Calculated properties

Crystal  Symmetry  Method  Remark  Enthalpy of mixing ΔH_mix from the Pm-3m end members BaSnO3 and PbSnO3 [meV/atom]
BaPbSn2O6  Fm-3m, No. 225  MACE-MPA-0 (machine-learned potential)  doubtful: the cell and its end members may not have kept one structure  -7.395